- CaCu2In (Pmma): GGA-PBEsol formation enthalpy -0.25 eV per atom
- SnCu2 (Fm-3m): LDA formation enthalpy 0.26 eV per atom
- BiGa6Ca3Sb2 (C2/m): r²SCAN formation enthalpy -0.36 eV per atom
- Nb3TaPN3 (Cm): GGA-PBEsol formation enthalpy -1.06 eV per atom
- SiGeS4 (I41/a): MACE-MPA-0+D3(BJ) (machine-learned potential) formation enthalpy -0.54 eV per atom
- WScMg2O6 (C2/m): HSE formation enthalpy -2.60 eV per atom
- Pb3TeSe8 (R-3m): LDA (remark: doubtful: it includes the strain energy of another functional's geometry) formation enthalpy -0.04 eV per atom
- BaMnSO (P21/m): GGA-PBEsol formation enthalpy -1.83 eV per atom